Simulation summary

[DFT (LDA)] tetragonal Al₃TiRh₄ (P4/mmm, no. 123) (remark: doubtful: it includes the strain energy of another functional's geometry): formation enthalpy = -1.0 eV per atom
[OFR2] orthorhombic TaNb₂P₃ (Imm2, no. 44) (remark: doubtful: it includes the strain energy of another functional's geometry): formation enthalpy = -1.0 eV per atom
[revTPSS] rhombohedral Ag₃AuTeSe (R3, no. 146): formation enthalpy = 0.0 eV per atom
[DFT-r2SCAN] monoclinic TiSnS₂Se₂ (Pm, no. 6) (remark: doubtful: it includes the strain energy of another functional's geometry): formation enthalpy = -0.9 eV per atom
[MACE-MPA-0+D3(BJ) (machine-learned potential)] AgHg2I5 (P1): formation enthalpy = -0.5 eV per atom
[PET-OMAD-S (machine-learned potential)] kesterite Ag₂ZnSiS₄: formation enthalpy = -0.5 eV per atom
[DFT-HSE06] tetragonal MnFeIr₂ (I-4m2, no. 119): formation enthalpy = -0.1 eV per atom
[DFT-HSE06] BaAu2PbTe4 (I222): formation enthalpy = -0.6 eV per atom
[r2SCAN+rVV10+SOC] monoclinic InPbI₂Br (Cm, no. 8): formation enthalpy = -0.9 eV per atom
[DFT-r2SCAN] cubic RbCsO (F-43m, no. 216): formation enthalpy = -1.1 eV per atom
[DFT-PBEsol] tetragonal Ti₃WRu₂ (P4/mmm, no. 123): formation enthalpy = -0.5 eV per atom
[PET-MAD-S 1.6 (machine-learned potential)] tetragonal CuGaSn (P4/nmm, no. 129): formation enthalpy = 0.0 eV per atom